Computed values

r2SCAN+rVV10 gives a single Pd adatom on free-standing graphene containing a reconstructed V2(555-777) divacancy (saddle-point geometry for through-sheet diffusion) a distance of the atom from the monolayer mid-plane of 0.08 Å, a net Bader charge of Pd of 0.56 e, a Hirshfeld moment on Pd of 0.00 Bohr magnetons, a total magnetic moment of 0 Bohr magnetons, a shortest Pd–C distance d<sub>min</sub> of 1.94 Å and an energy penalty for distorting the sheet of 9.38 eV.

r2SCAN+rVV10 predicts that one Ar atom on free-standing graphene with a ten-atom hole (two fused rings) whose 8 rim atoms each carry one H (at the physisorption minimum) has a guest–midplane distance of 2.17 Å, a radial distance from the surface normal through the defect centre of 0.15 Å, a net Bader charge of argon of 0.00 e, a nearest-neighbor distance from guest Ar to sheet H of 3.06 Å, a nearest-neighbor distance from guest Ar to sheet C of 3.75 Å and a displacement of the most displaced sheet atom of 0.20 Å.

r2SCAN+rVV10 gives one Mg atom on defect-free freestanding single-layer 1T-SnS<sub>2</sub> (saddle-point geometry for through-sheet diffusion) a distance of the atom from the monolayer mid-plane of 0.23 Å, a net Bader charge of Mg of 1.67 e, a shortest Mg–S distance d<sub>min</sub> of 2.41 Å, a shortest Mg–Sn distance d<sub>min</sub> of 2.73 Å and an energy penalty for distorting the sheet of 4.52 eV.

r2SCAN+rVV10 gives one chromium atom on a free-standing graphene sheet with a double-vacancy defect (as adsorbed) (remark: this method missed its lab check) a distance of the atom from the monolayer mid-plane of 0.72 Å.

r2SCAN+rVV10 gives one W atom on a free-standing trigonal-prismatic (1H) MoSe<sub>2</sub> monolayer with two adjacent Se top-bottom pairs missing (saddle-point geometry for through-sheet diffusion) a distance of the atom from the monolayer mid-plane of 1.42 Å, a net Bader charge of W of 0.56 e, a Hirshfeld moment on W of 0.61 Bohr magnetons, a total magnetic moment of 0 Bohr magnetons, a shortest W–Mo distance d<sub>min</sub> of 2.45 Å and a shortest W–Se distance d<sub>min</sub> of 2.47 Å.

r2SCAN+rVV10 gives one Mn atom on a free-standing trigonal-prismatic (1H) WS<sub>2</sub> monolayer with two adjacent S top-bottom pairs missing (saddle-point geometry for through-sheet diffusion) a distance of the atom from the monolayer mid-plane of 0.00 Å, a net Bader charge of Mn of 0.11 e, a Hirshfeld moment on Mn of 2.00 Bohr magnetons, a total magnetic moment of 1 Bohr magnetons, a shortest Mn–W distance d<sub>min</sub> of 2.16 Å and a shortest Mn–S distance d<sub>min</sub> of 2.48 Å.

r2SCAN+rVV10 predicts that In single atom on suspended monolayer h-BN containing a four-atom vacancy cluster (B + 3 nearest neighbours) (as adsorbed) (remark: this method missed its lab check) has a distance of the atom from the monolayer mid-plane of 1.90 Å.

r2SCAN+rVV10 predicts that Ni on free-standing pristine graphene under +2% biaxial strain (tensile) (saddle-point geometry for through-sheet diffusion) has a distance of the atom from the monolayer mid-plane of 0.20 Å, a net Bader charge of Ni of 0.64 e, a Hirshfeld moment on Ni of 0.00 Bohr magnetons, a total magnetic moment of 0 Bohr magnetons, a shortest Ni–C distance d<sub>min</sub> of 1.73 Å and an energy penalty for distorting the sheet of 10.27 eV.

r2SCAN+rVV10 gives Ir adatom on a free-standing 1H-WSe<sub>2</sub> monolayer with a V_Se2 column vacancy (top and bottom Se of the same column missing) (saddle-point geometry for through-sheet diffusion) a distance of the atom from the monolayer mid-plane of 0.08 Å, a net Bader charge of Ir of -0.85 e, a Hirshfeld moment on Ir of 0.08 Bohr magnetons, a total magnetic moment of 1 Bohr magnetons, a shortest Ir–W distance d<sub>min</sub> of 2.31 Å and an energy penalty for distorting the sheet of 4.42 eV.

r2SCAN+rVV10 gives one W atom on free-standing monolayer 1T-HfSe2 with two Se vacancies, one in each face and as close as they can be (at the transition state for passing through) a distance of the atom from the monolayer mid-plane of 1.04 Å, a net Bader charge of W of -0.51 e, a shortest W–Hf distance d<sub>min</sub> of 2.47 Å, a shortest W–Se distance d<sub>min</sub> of 2.65 Å and an energy penalty for distorting the sheet of 1.36 eV.

r2SCAN+rVV10 gives an Rh adatom on suspended graphene with a double vacancy in which 4 of the edge carbons are substituted by O (at the lowest-energy site) a distance of the atom from the monolayer mid-plane of 0.23 Å, a net Bader charge of Rh of 0.68 e, a shortest Rh–C distance d<sub>min</sub> of 1.85 Å and a shortest Rh–O distance d<sub>min</sub> of 1.97 Å.

r2SCAN+rVV10 gives single Pb atom on freestanding pristine monolayer WSe<sub>2</sub> in the 1H phase (saddle-point geometry for through-sheet diffusion) a distance of the atom from the monolayer mid-plane of 1.54 Å, a net Bader charge of Pb of 0.70 e, a Hirshfeld moment on Pb of 0.00 Bohr magnetons, a total magnetic moment of 0 Bohr magnetons, a shortest Pb–Se distance d<sub>min</sub> of 2.49 Å and a shortest Pb–W distance d<sub>min</sub> of 2.79 Å.

r2SCAN+rVV10 gives a single Cu atom on free-standing graphene with a V_C monovacancy, 6% biaxial tensile strain (as adsorbed) (remark: this method missed its lab check) a distance of the atom from the monolayer mid-plane of 0.62 Å.

r2SCAN+rVV10 gives one Li atom on free-standing graphene with a single C vacancy, at 4% biaxial tension (at the transition state for passing through) a distance of the atom from the monolayer mid-plane of 0.00 Å, a net Bader charge of Li of 0.83 e, a Hirshfeld moment on Li of 0.16 Bohr magnetons, a total magnetic moment of 3 Bohr magnetons, a shortest Li–C distance d<sub>min</sub> of 1.78 Å and an energy penalty for distorting the sheet of 0.52 eV.

r2SCAN+rVV10 gives single Y atom on freestanding pristine monolayer MoTe<sub>2</sub> in the 1H phase (at the lowest-energy site) a distance of the atom from the monolayer mid-plane of 0.00 Å, a net Bader charge of Y of 1.55 e, a Hirshfeld moment on Y of 0.14 Bohr magnetons, a total magnetic moment of 1 Bohr magnetons, a shortest Y–Mo distance d<sub>min</sub> of 2.66 Å and a shortest Y–Te distance d<sub>min</sub> of 2.80 Å.

r2SCAN+rVV10 gives Ru single atom + V_S(top) + V_S(bottom), nearest pair, in free-standing 1T-PtS<sub>2</sub> monolayer (saddle-point geometry for through-sheet diffusion) a distance of the atom from the monolayer mid-plane of 1.86 Å, a net Bader charge of Ru of 0.68 e, a Hirshfeld moment on Ru of 2.67 Bohr magnetons, a total magnetic moment of 4 Bohr magnetons, a shortest Ru–S distance d<sub>min</sub> of 2.35 Å and a shortest Ru–Pt distance d<sub>min</sub> of 2.46 Å.

r2SCAN+rVV10 predicts that single Ru atom on freestanding pristine monolayer InSe (at the lowest-energy site) has a distance of the atom from the monolayer mid-plane of 0.00 Å, a net Bader charge of Ru of -0.53 e, a Hirshfeld moment on Ru of 0.00 Bohr magnetons, a total magnetic moment of 0 Bohr magnetons, a shortest Ru–In distance d<sub>min</sub> of 2.71 Å and a shortest Ru–Se distance d<sub>min</sub> of 2.78 Å.

r2SCAN+rVV10 gives single Au atom on freestanding pristine monolayer GaSe (saddle-point geometry for through-sheet diffusion) a distance of the atom from the monolayer mid-plane of 3.38 Å, a net Bader charge of Au of -0.17 e, a Hirshfeld moment on Au of 0.29 Bohr magnetons, a total magnetic moment of 1 Bohr magnetons, a shortest Au–Se distance d<sub>min</sub> of 2.45 Å and a shortest Au–Ga distance d<sub>min</sub> of 2.48 Å.

r2SCAN+rVV10 gives one Al atom on free-standing pristine monolayer 1H-MoSe2 (where it lands) (remark: this method missed its lab check) a distance of the atom from the monolayer mid-plane of 3.43 Å.

r2SCAN+rVV10 gives one Na atom on free-standing monolayer h-BN with a divacancy (at the transition state for passing through) a distance of the atom from the monolayer mid-plane of 0.00 Å, a net Bader charge of Na of 0.81 e, a Hirshfeld moment on Na of 0.03 Bohr magnetons, a total magnetic moment of 1 Bohr magnetons, a shortest Na–N distance d<sub>min</sub> of 2.01 Å and a shortest Na–B distance d<sub>min</sub> of 2.27 Å.

r2SCAN+rVV10 predicts that Rh single atom + V_Se(top) + V_Se(bottom), nearest pair, in free-standing 1T-HfSe<sub>2</sub> monolayer (saddle-point geometry for through-sheet diffusion) has a distance of the atom from the monolayer mid-plane of 0.24 Å, a net Bader charge of Rh of -0.84 e, a shortest Rh–Hf distance d<sub>min</sub> of 2.49 Å, a shortest Rh–Se distance d<sub>min</sub> of 2.69 Å and an energy penalty for distorting the sheet of 0.30 eV.

r2SCAN+rVV10 predicts that one Au atom on free-standing graphene with a divacancy whose 4 rim atoms each carry one H (at the transition state for passing through) has a distance of the atom from the monolayer mid-plane of 1.00 Å, a net Bader charge of Au of 0.25 e, a Hirshfeld moment on Au of 0.10 Bohr magnetons, a total magnetic moment of 1 Bohr magnetons, a shortest Au–C distance d<sub>min</sub> of 2.06 Å and an energy penalty for distorting the sheet of 3.97 eV.

r2SCAN+rVV10 gives one Ag atom on free-standing monolayer 1H-MoS2 with a 21.8° tilt boundary of pentagons and heptagons, with Mo-Mo bonds (at the transition state for passing through) a distance of the atom from the monolayer mid-plane of 0.00 Å, a net Bader charge of Ag of 0.06 e, a Hirshfeld moment on Ag of 0.03 Bohr magnetons, a total magnetic moment of 1 Bohr magnetons, a shortest Ag–Mo distance d<sub>min</sub> of 2.49 Å and a shortest Ag–S distance d<sub>min</sub> of 2.51 Å.

rev-vdW-DF2 gives Zn adatom on a free-standing 1H-TaS<sub>2</sub> monolayer with a V_S2 column vacancy (top and bottom S of the same column missing) (saddle-point geometry for through-sheet diffusion) a distance of the atom from the monolayer mid-plane of 0.02 Å, a net Bader charge of Zn of -0.20 e, a Hirshfeld moment on Zn of 0.00 Bohr magnetons, a total magnetic moment of 0 Bohr magnetons, a shortest Zn–Ta distance d<sub>min</sub> of 2.51 Å and an energy penalty for distorting the sheet of 1.17 eV.